Simulation summary

We ran r2SCAN on Sc2Hf4Ta2C7 (space group R-3m) and found that its formation energy is -0.94 eV atom⁻¹.